DFT results

compound  space group  system  functional  theoretical band gap [eV]
SO2 (sulfur dioxide)  Ima2, orthorhombic  -  PBEsol  3.15
NbW3Si8  Pmmm, orthorhombic  -  AM05  0.00
PCl3 (phosphorus trichloride)  P6_3, hexagonal  pressurized to 1 GPa  GLLB-SC  5.97
AgGa5Te8  P-42m  -  r²SCAN  0.57